Simulation summary

With SevenNet-0+D3(BJ) (machine-learned potential), we obtain for the neutral point defect v(F) in Au4Br3F (Cmm2) (32 atoms per supercell, pure elements as reference) a defect formation energy of 2.30 eV.

With r2SCAN+D3(BJ)-ATM, we obtain for the neutral point defect v(P) in a sheet of PS3Zn (30 atoms per supercell, pure elements as reference) a defect formation energy of 2.51 eV.

Calculations on a neutral H interstitial in BaPbOsO6 (P312) (27-atom cell, from the pure elements) with MACE-MPA-0 (machine-learned potential) yield a defect formation energy of -1.39 eV.

Calculations on the neutral point defect La(i) in La4Pt (I4/m) (25-atom host supercell, Pt-rich regime) with PBEsol yield a defect formation energy of 1.12 eV.

Calculations on the neutral point defect v(Pt) (site 1 of 4) in Al9CuNiPt4 (Cm) (45 atoms per supercell, pure elements as reference) with AM05 (remark: doubtful: it includes the strain energy of another functional's geometry) yield a defect formation energy of 1.99 eV.

With HSE06, we obtain for the neutral point defect v(Al) in Al2RhZr6 (P-62m) (27 atoms per supercell, pure elements as reference) (remark: doubtful: it includes the strain energy of another functional's geometry) a defect formation energy of 3.12 eV.

With r2SCAN, we obtain for a neutral Pd vacancy in ScPdNi2 (P4/mmm) (32-atom cell, from the pure elements) (remark: doubtful) a defect formation energy of 2.40 eV.

Calculations on the neutral point defect As(Al) (site 1 of 3) in Al3As2Ga3P4 (P3m1) (48 atoms per supercell, pure elements as reference) with r2SCAN yield a defect formation energy of 2.85 eV.

Calculations on the neutral point defect Va(V) in CNbSnV (P-6m2) (32 atoms per supercell, pure elements as reference) with r2SCAN yield a defect formation energy of 2.32 eV.

With r2SCAN+D3(BJ)-ATM, we obtain for a neutral P-on-In antisite (site 2 of 2) in In3AlP2As2 (C2) (32-atom cell, from the pure elements) a defect formation energy of 2.70 eV.

Calculations on a neutral B interstitial in Hf3ZrIn3 (P63/m) (28-atom cell, from the pure elements) with HSE06 (remark: doubtful: it includes the strain energy of another functional's geometry) yield a defect formation energy of -1.43 eV.

With r2SCAN+D4+SOC, we obtain for a neutral P-on-In antisite (site 6 of 7) in In7P3AsSb3 (Cm) (42-atom cell, from the pure elements) (remark: doubtful: it includes the strain energy of another functional's geometry) a defect formation energy of 2.62 eV.

With MACE-MPA-0 (machine-learned potential), we obtain for the neutral point defect Bi(Sr) (next to 6 Te) in BiSr4Te3 (Pm-3m) (32 atoms per supercell, pure elements as reference) a defect formation energy of 3.13 eV.

Calculations on the neutral point defect v(O) in INaNiO6 (P312) (27 atoms per supercell, pure elements as reference) with HSE06 yield a defect formation energy of 1.88 eV.

With r2SCAN+D3(BJ)-ATM, we obtain for the neutral point defect S(Se) (next to 4 Zn) in Cd2S2Se3Zn3 (Cm) (30 atoms per supercell, pure elements as reference) a defect formation energy of -0.29 eV.

Calculations on a neutral Pt-on-Ge antisite (8-fold site) in Pt6Ge3Si (C2/m) (30-atom cell, from the pure elements) with r2SCAN+SOC (remark: doubtful: it includes the strain energy of another functional's geometry) yield a defect formation energy of 0.35 eV.

Calculations on the neutral point defect v(Rb) in CsHgRbTe (F-43m) (32 atoms per supercell, pure elements as reference) with PBEsol yield a defect formation energy of 2.09 eV.

With PET-OMat-S (machine-learned potential), we obtain for the neutral point defect v(Ti) in Al2CuFeIr2Ti2 (P-4m2) (32 atoms per supercell, pure elements as reference) a defect formation energy of 2.69 eV.

Calculations on the neutral point defect Cu(Sc) (12-fold site) in Cu2Sc2Si3 (P2_1/m) (28 atoms per supercell, pure elements as reference) with PBEsol yield a defect formation energy of 3.04 eV.

Calculations on the neutral point defect v(O) in LaO3Y (P-6m2) (30 atoms per supercell, pure elements as reference) with vdW-DF2 (remark: doubtful: it includes the strain energy of another functional's geometry) yield a defect formation energy of 6.50 eV.

With HSE06, we obtain for the neutral point defect v(Y) (site 1 of 3) in Rh3Y7 (P6_3mc) (40-atom host supercell, Y-rich regime) (remark: doubtful: it includes the strain energy of another functional's geometry) a defect formation energy of 2.46 eV.

With LDA, we obtain for the neutral point defect Te(Pb) in CdPb2Se2Te (P-3m1) (24 atoms per supercell, pure elements as reference) (remark: doubtful: it includes the strain energy of another functional's geometry) a defect formation energy of 1.32 eV.

With HSE06, we obtain for a neutral S vacancy in Al2SSe2 (Imm2) (45-atom cell, from the pure elements) a defect formation energy of 2.56 eV.

With HSE06+D3(BJ), we obtain for a neutral Te vacancy (site 3 of 3) in Ga8Te3Se4S (Pm) (32-atom cell, from the pure elements) (remark: doubtful: it includes the strain energy of another functional's geometry) a defect formation energy of 3.00 eV.